DFT results

optB88-vdW run on CrSi2-type tantalum digermanide, -1.5% uniaxial strain along [0001] finished: average DOS within approximately ±0.2 eV of the Fermi level = 0.360 states/eV per atom, uniaxial stress σ (positive in tension) = -5.679 GPa
PBEsol run on tetragonal CrO (chromium monoxide) (P4₂/mmc, #131) finished: conduction-band effective mass = 0.60 mₑ
HSE06@PBE run on tetragonal CaPbHf₂O₆ (P4/mmm, #123) finished: calculated minimum direct band gap = 4.485 eV
r2SCAN run on cubic Mg₂HfTiO₆ (Fm-3m, #225) finished: conduction-band effective mass = 0.32 mₑ
rSCAN run on rhombohedral B₂NAs (R3m, #160), on the lattice of B2NP finished: calculated band gap = 0.00 eV
PBE run on rhombohedral Sn₃Ge₃As₈ (R3, #146) finished: bulk modulus = 35 GPa
PBEsol run on hexagonal TiSiC₂ (P6₃mc, #186) finished: cell volume per atom = 11.6 Å³/atom
LDA run on tetragonal ZnO (zinc(II) oxide) (P4₂/mnm, #136), at 4.5 GPa finished: calculated minimum direct band gap = 1.137 eV; vs measured: ZnO (wurtzite, P63mc) at ambient pressure: band gap = 3.2 eV
PBEsol run on orthorhombic CsNaCl₂ (Cmcm, #63) finished: hole effective mass (harmonic mean over directions) = 1.395 mₑ
PBE run on cubic HfN (hafnium mononitride) (Fm-3m, #225), on the lattice of TiN finished: elastic stiffness c44 = 142.6 GPa, Voigt-Reuss-Hill Poisson ratio ν_VRH = 0.309, longitudinal sound speed in the polycrystalline material = 7.471 km s⁻¹, vt (polycrystal) = 3.926 km s⁻¹, θD from the mean sound velocity = 615.4 K; vs measured: unstrained HfN (B1, Fm-3m): Debye temperature = 421 K (calorimetric, computed per mole of metal atoms only, low-temperature specific heat); unstrained HfN (cubic, Fm-3m): Poisson's ratio = 0.25
rev-vdW-DF2 run on Zr2Si6C5Ge3 (P3m1) finished: formation energy = 0.05 eV/atom
PBEsol run on trigonal Cd₇ZnS₈ (P3m1, #156), -0.8% biaxial strain in the (11-20) plane finished: out-of-plane strain ε⊥ for the (11-20) orientation = 0.928 %
PBE run on orthorhombic SnHf₃O₈ (Immm, #71) finished: conduction-band effective mass = 0.49 mₑ
PBE0@PBE run on orthorhombic SnSi₃O₈ (Fmm2, #42) finished: calculated minimum direct band gap = 6.026 eV
PET-OMat-S+D3(BJ) (machine-learned potential) run on monoclinic Sc₂In₂AlN₅ (Cm, #8) finished: formation energy = -0.99 eV/atom
SevenNet-0 (machine-learned potential) run on L12 MnPd₃ finished: bulk modulus = 92 GPa
Stillinger-Weber (force field) run on wurtzite cadmium sulphide, +2% uniaxial strain along [11-20] finished: strain energy Es = 3.150 meV/atom, uniaxial stress σ (positive in tension) = 2.018 GPa
r²SCAN+D3(BJ) run on ScTaO4 (P-4m2) finished: formation energy = -3.38 eV/atom
PBEsol run on rhombohedral AgAu₃Se₂ (R-3m, #166) (remark: without LO-TO splitting) finished: highest phonon wavenumber at q = 0 (without LO–TO splitting) = 158 cm⁻¹
PBE run on Bi4O4TeSe (Cmmm) (remark: doubtful: the gap is so narrow that the bands may be crossed or inverted) finished: calculated minimum direct band gap = 1.002 eV
HSE06@PBE run on trigonal HfSi₅C₆ (P3m1, #156) finished: calculated minimum direct band gap = 2.150 eV
PBE run on MoCu (P4/mmm) finished: formation energy = 0.24 eV/atom
PBE run on orthorhombic PbSi₂CGe₂ (Imm2, #44), on the lattice of SnSi2CGe2 finished: calculated band gap = 0.00 eV
PBEsol run on Pd₅AlI₂, isolated sheet, -0.75% uniaxial strain in its plane, at right angles to a shortest lattice vector finished: average distance from each atom to its closest neighbor = 2.672 Å, height difference Δz between the highest and lowest atoms = 7.185 Å, shortest bond length from Pd to its first coordination sphere = 2.659 Å, d_max from Pd to its first coordination shell = 2.834 Å, lateral strain ε_lat (in-plane) = 0.190 %